Calculated properties

Within r²SCAN, Al2Cu3Ca [Cmcm] is found to have a bare plasma frequency ωpl of 4.18 eV, a √⟨v_F²⟩ of 5.62 ×10⁵ m/s, a product of electrical resistivity ρ and carrier mean free path λ of 16.9 ×10⁻¹⁶ Ω m², a lowest free-carrier plasma energy of 3.98 eV, a maximum plasma frequency of 4.39 eV and a resistivity × MFP along the best axis of 15.6 ×10⁻¹⁶ Ω m².

CrCoRu [P21/m] was studied in r²SCAN, where its bare plasma frequency ωpl equals 4.34 eV, its √⟨v_F²⟩ equals 3.37 ×10⁵ m/s, its product of electrical resistivity ρ and carrier mean free path λ equals 9.44 ×10⁻¹⁶ Ω m², its lowest free-carrier plasma energy equals 3.82 eV, its maximum plasma frequency equals 5.12 eV and its resistivity × MFP along the best axis equals 7.10 ×10⁻¹⁶ Ω m².

Within r²SCAN, LaAu4Zn2Al [R-3m] is found to have a bare plasma frequency ωpl of 5.37 eV, a √⟨v_F²⟩ of 8.14 ×10⁵ m/s, a product of electrical resistivity ρ and carrier mean free path λ of 14.8 ×10⁻¹⁶ Ω m², a lowest free-carrier plasma energy of 3.64 eV, a maximum plasma frequency of 6.05 eV and a resistivity × MFP along the best axis of 12.1 ×10⁻¹⁶ Ω m².

ThSiH [Cmcm] was studied in r²SCAN, where its bare plasma frequency ωpl equals 4.99 eV, its √⟨v_F²⟩ equals 6.24 ×10⁵ m/s, its product of electrical resistivity ρ and carrier mean free path λ equals 13.0 ×10⁻¹⁶ Ω m², its lowest free-carrier plasma energy equals 4.13 eV, its maximum plasma frequency equals 6.35 eV and its resistivity × MFP along the best axis equals 8.19 ×10⁻¹⁶ Ω m².

Ag2La [Cmcm] was studied in r²SCAN, where its bare plasma frequency ωpl equals 4.24 eV, its √⟨v_F²⟩ equals 5.34 ×10⁵ m/s, its product of electrical resistivity ρ and carrier mean free path λ equals 15.6 ×10⁻¹⁶ Ω m², its lowest free-carrier plasma energy equals 3.72 eV, its maximum plasma frequency equals 4.76 eV and its resistivity × MFP along the best axis equals 13.3 ×10⁻¹⁶ Ω m².

Within r²SCAN, Sn2Au8Ca [Immm] is found to have a bare plasma frequency ωpl of 5.38 eV, a √⟨v_F²⟩ of 8.66 ×10⁵ m/s, a product of electrical resistivity ρ and carrier mean free path λ of 15.4 ×10⁻¹⁶ Ω m², a lowest free-carrier plasma energy of 4.67 eV, a maximum plasma frequency of 6.46 eV and a resistivity × MFP along the best axis of 11.2 ×10⁻¹⁶ Ω m².

Ba3GaO [Pnma] was studied in r²SCAN+rVV10, where its bare plasma frequency ωpl equals 2.53 eV, its √⟨v_F²⟩ equals 2.94 ×10⁵ m/s, its product of electrical resistivity ρ and carrier mean free path λ equals 24.4 ×10⁻¹⁶ Ω m², its lowest free-carrier plasma energy equals 2.42 eV, its maximum plasma frequency equals 2.60 eV and its resistivity × MFP along the best axis equals 23.6 ×10⁻¹⁶ Ω m².

Within r²SCAN, Ta4V2Au3C3 [C2/c] is found to have a bare plasma frequency ωpl of 4.21 eV, a √⟨v_F²⟩ of 4.05 ×10⁵ m/s, a product of electrical resistivity ρ and carrier mean free path λ of 12.0 ×10⁻¹⁶ Ω m², a lowest free-carrier plasma energy of 3.25 eV, a maximum plasma frequency of 4.64 eV and a resistivity × MFP along the best axis of 10.0 ×10⁻¹⁶ Ω m².

LaRh5Sn2 [Immm] was studied in r²SCAN, where its bare plasma frequency ωpl equals 3.01 eV, its √⟨v_F²⟩ equals 3.16 ×10⁵ m/s, its product of electrical resistivity ρ and carrier mean free path λ equals 18.5 ×10⁻¹⁶ Ω m², its lowest free-carrier plasma energy equals 2.73 eV, its maximum plasma frequency equals 3.15 eV and its resistivity × MFP along the best axis equals 16.7 ×10⁻¹⁶ Ω m².

LaNiPdAl [P-3m1] was studied in r²SCAN, where its bare plasma frequency ωpl equals 4.34 eV, its √⟨v_F²⟩ equals 5.11 ×10⁵ m/s, its product of electrical resistivity ρ and carrier mean free path λ equals 14.0 ×10⁻¹⁶ Ω m², its lowest free-carrier plasma energy equals 3.28 eV, its maximum plasma frequency equals 4.79 eV and its resistivity × MFP along the best axis equals 11.9 ×10⁻¹⁶ Ω m².

Al2NiTi [P4/mmm] was studied in r²SCAN, where its bare plasma frequency ωpl equals 3.82 eV, its √⟨v_F²⟩ equals 4.23 ×10⁵ m/s, its product of electrical resistivity ρ and carrier mean free path λ equals 15.4 ×10⁻¹⁶ Ω m², its lowest free-carrier plasma energy equals 2.71 eV, its maximum plasma frequency equals 4.27 eV and its resistivity × MFP along the best axis equals 12.8 ×10⁻¹⁶ Ω m².

Pd3Rh2Y [Cmmm] was studied in r²SCAN, where its bare plasma frequency ωpl equals 5.08 eV, its √⟨v_F²⟩ equals 4.57 ×10⁵ m/s, its product of electrical resistivity ρ and carrier mean free path λ equals 9.42 ×10⁻¹⁶ Ω m², its lowest free-carrier plasma energy equals 4.16 eV, its maximum plasma frequency equals 5.58 eV and its resistivity × MFP along the best axis equals 7.36 ×10⁻¹⁶ Ω m².

Rh3PtGa2 [P2/m] was studied in r²SCAN, where its bare plasma frequency ωpl equals 4.93 eV, its √⟨v_F²⟩ equals 4.35 ×10⁵ m/s, its product of electrical resistivity ρ and carrier mean free path λ equals 9.63 ×10⁻¹⁶ Ω m², its lowest free-carrier plasma energy equals 4.09 eV, its maximum plasma frequency equals 5.89 eV and its resistivity × MFP along the best axis equals 6.42 ×10⁻¹⁶ Ω m².

Within r²SCAN, Zn4Mg3Ca2 [Cmce] is found to have a bare plasma frequency ωpl of 4.14 eV, a √⟨v_F²⟩ of 5.69 ×10⁵ m/s, a product of electrical resistivity ρ and carrier mean free path λ of 17.7 ×10⁻¹⁶ Ω m², a lowest free-carrier plasma energy of 3.81 eV, a maximum plasma frequency of 4.47 eV and a resistivity × MFP along the best axis of 15.8 ×10⁻¹⁶ Ω m².

ordered Ba1.5Sr1.5Pd2 [Amm2] was studied in r²SCAN, where its bare plasma frequency ωpl equals 1.40 eV, its √⟨v_F²⟩ equals 2.96 ×10⁵ m/s, its product of electrical resistivity ρ and carrier mean free path λ equals 77.5 ×10⁻¹⁶ Ω m², its lowest free-carrier plasma energy equals 1.38 eV, its maximum plasma frequency equals 1.43 eV and its resistivity × MFP along the best axis equals 74.0 ×10⁻¹⁶ Ω m².

Within r²SCAN, Al4MoW2Ge2 [C2] is found to have a bare plasma frequency ωpl of 2.68 eV, a √⟨v_F²⟩ of 3.83 ×10⁵ m/s, a product of electrical resistivity ρ and carrier mean free path λ of 29.2 ×10⁻¹⁶ Ω m², a lowest free-carrier plasma energy of 2.14 eV, a maximum plasma frequency of 3.25 eV and a resistivity × MFP along the best axis of 20.9 ×10⁻¹⁶ Ω m².

GaAg2Se3 [Cc] was studied in r²SCAN+rVV10, where its bare plasma frequency ωpl equals 2.15 eV, its √⟨v_F²⟩ equals 2.78 ×10⁵ m/s, its product of electrical resistivity ρ and carrier mean free path λ equals 31.9 ×10⁻¹⁶ Ω m², its lowest free-carrier plasma energy equals 1.85 eV, its maximum plasma frequency equals 2.52 eV and its resistivity × MFP along the best axis equals 22.5 ×10⁻¹⁶ Ω m².

AgMgSc2 [Fm-3m] was studied in r²SCAN, where its bare plasma frequency ωpl equals 4.27 eV, its √⟨v_F²⟩ equals 4.21 ×10⁵ m/s and its product of electrical resistivity ρ and carrier mean free path λ equals 11.8 ×10⁻¹⁶ Ω m².

Within r²SCAN, Li15Si4 [I-43d] is found to have a bare plasma frequency ωpl of 1.70 eV, a √⟨v_F²⟩ of 2.21 ×10⁵ m/s and a product of electrical resistivity ρ and carrier mean free path λ of 42.9 ×10⁻¹⁶ Ω m².

Pd4EuLaP4 [P4/mmm] was studied in r²SCAN, where its bare plasma frequency ωpl equals 3.51 eV, its √⟨v_F²⟩ equals 4.30 ×10⁵ m/s, its product of electrical resistivity ρ and carrier mean free path λ equals 18.1 ×10⁻¹⁶ Ω m², its lowest free-carrier plasma energy equals 3.47 eV, its maximum plasma frequency equals 3.60 eV and its resistivity × MFP along the best axis equals 17.1 ×10⁻¹⁶ Ω m².

Within r²SCAN, FeMn3La2Si4 [P-4m2] is found to have a bare plasma frequency ωpl of 1.59 eV, a √⟨v_F²⟩ of 2.59 ×10⁵ m/s, a product of electrical resistivity ρ and carrier mean free path λ of 54.4 ×10⁻¹⁶ Ω m², a lowest free-carrier plasma energy of 1.44 eV, a maximum plasma frequency of 1.65 eV and a resistivity × MFP along the best axis of 51.3 ×10⁻¹⁶ Ω m².

Pt3NiCo4 [Immm] was studied in r²SCAN, where its bare plasma frequency ωpl equals 5.23 eV, its √⟨v_F²⟩ equals 4.13 ×10⁵ m/s, its product of electrical resistivity ρ and carrier mean free path λ equals 9.67 ×10⁻¹⁶ Ω m², its lowest free-carrier plasma energy equals 5.12 eV, its maximum plasma frequency equals 5.44 eV and its resistivity × MFP along the best axis equals 9.22 ×10⁻¹⁶ Ω m².

InAuTiMg [P4mm] was studied in r²SCAN, where its bare plasma frequency ωpl equals 2.73 eV, its √⟨v_F²⟩ equals 3.85 ×10⁵ m/s, its product of electrical resistivity ρ and carrier mean free path λ equals 27.8 ×10⁻¹⁶ Ω m², its lowest free-carrier plasma energy equals 2.46 eV, its maximum plasma frequency equals 2.85 eV and its resistivity × MFP along the best axis equals 26.2 ×10⁻¹⁶ Ω m².

GaCuPtTi [F-43m] was studied in r²SCAN, where its bare plasma frequency ωpl equals 1.86 eV, its √⟨v_F²⟩ equals 2.46 ×10⁵ m/s and its product of electrical resistivity ρ and carrier mean free path λ equals 36.1 ×10⁻¹⁶ Ω m².